DFT results

- LiScGe2O6 pyroxene: r²SCAN with the gap of HSE06, with independent particles imaginary refractive index k of the film at 193 nm 0.14, film refractive index at 193 nm 2.26
- Sc3MgCu4 (P4/mmm): r²SCAN, with independent particles imaginary refractive index k of the film at 193 nm 2.31, film refractive index at 193 nm 1.19, thickness giving an optical density (OD) of 3 at a wavelength of 193 nm 48 nm
- Ba6Rh2Ag (P-31m): r²SCAN+rVV10, with independent particles imaginary refractive index k of the film at 193 nm 1.14, film refractive index at 193 nm 0.99, thickness giving an optical density (OD) of 3 at a wavelength of 193 nm 98 nm
- SrV13O18 (P1): r²SCAN+U with the gap of HSE06, with independent particles imaginary refractive index k of the film at 193 nm 0.41, film refractive index at 193 nm 2.22
- InZr3N2 (P63/mmc): r²SCAN, with independent particles imaginary refractive index k of the film at 193 nm 1.88, film refractive index at 193 nm 2.01
- Ba3Cr2O8 (barium chromate(V)) (R-3m): r²SCAN with the gap of HSE06, with independent particles imaginary refractive index k of the film at 193 nm 0.35, film refractive index at 193 nm 2.26
- In3AsS2 (Immm): r²SCAN, with independent particles imaginary refractive index k of the film at 193 nm 2.04, film refractive index at 193 nm 1.15, thickness giving an optical density (OD) of 3 at a wavelength of 193 nm 55 nm
- Ho2Tm2Co3 (R-3m): r²SCAN, with independent particles imaginary refractive index k of the film at 193 nm 2.09, film refractive index at 193 nm 1.36, thickness giving an optical density (OD) of 3 at a wavelength of 193 nm 53 nm
- V(PO4)F (vanadium fluorophosphate) (C2/c): r²SCAN+U with the gap of HSE06, with independent particles imaginary refractive index k of the film at 193 nm 0.67, film refractive index at 193 nm 1.70
- Mg6Rh5 (Immm): r²SCAN, with independent particles imaginary refractive index k of the film at 193 nm 1.21, film refractive index at 193 nm 0.89
- MnCoSi4 (I4/m): r²SCAN, with independent particles imaginary refractive index k of the film at 193 nm 3.08, film refractive index at 193 nm 1.69, thickness giving an optical density (OD) of 3 at a wavelength of 193 nm 34 nm
- IrP2 (iridium diphosphide) (P2_1/c): r²SCAN+U+rVV10 with the gap of HSE06, with independent particles imaginary refractive index k of the film at 193 nm 2.75, film refractive index at 193 nm 2.40
- Hf4Al3 (P6/mmm): r²SCAN, with independent particles imaginary refractive index k of the film at 193 nm 2.44, film refractive index at 193 nm 1.84, thickness giving an optical density (OD) of 3 at a wavelength of 193 nm 43 nm
- Sr3Bi2O (Pbam): r²SCAN, with independent particles imaginary refractive index k of the film at 193 nm 1.69, film refractive index at 193 nm 1.21
- Mg5NbRh6 (Cmmm): r²SCAN, with independent particles imaginary refractive index k of the film at 193 nm 1.80, film refractive index at 193 nm 1.08
- olivine-type Mg2SiS4 (Pnma): r²SCAN with the gap of HSE06, with independent particles imaginary refractive index k of the film at 193 nm 1.15, film refractive index at 193 nm 3.18
- Ho2Cr2C3 (C2/m): r²SCAN, with independent particles imaginary refractive index k of the film at 193 nm 1.79, film refractive index at 193 nm 1.81, thickness giving an optical density (OD) of 3 at a wavelength of 193 nm 60 nm
- Ba2NiUO6 (Fm-3m): r²SCAN+U with the gap of HSE06, with independent particles imaginary refractive index k of the film at 193 nm 0.68, film refractive index at 193 nm 2.27
- MnSn2O6 (P4_2/mnm): r²SCAN+U with the gap of HSE06, with independent particles imaginary refractive index k of the film at 193 nm 1.12, film refractive index at 193 nm 1.87
- Sc12MgCo5 (Immm): r²SCAN, with independent particles imaginary refractive index k of the film at 193 nm 1.72, film refractive index at 193 nm 1.15, thickness giving an optical density (OD) of 3 at a wavelength of 193 nm 65 nm
- AgMnInTe3 (Cm): r²SCAN with the gap of HSE06, with independent particles imaginary refractive index k of the film at 193 nm 1.98, film refractive index at 193 nm 1.87
- Mg2VO3 (P-3m1): r²SCAN+U with the gap of HSE06, with independent particles imaginary refractive index k of the film at 193 nm 0.09, film refractive index at 193 nm 2.01
- Ca2CuN2 (I4/mmm): r²SCAN+rVV10, with independent particles imaginary refractive index k of the film at 193 nm 1.01, film refractive index at 193 nm 1.96
- TiVW2 (Immm): r²SCAN, with independent particles imaginary refractive index k of the film at 193 nm 2.90, film refractive index at 193 nm 0.93, thickness giving an optical density (OD) of 3 at a wavelength of 193 nm 38 nm